Mg2Mo3O8 (P63mc); r2SCAN+U; compliances at 0 K (S11 + S12) 2.51 1/TPa; compliances at 0 K (S13) -1.05 1/TPa; compliances at 0 K (S33) 5.08 1/TPa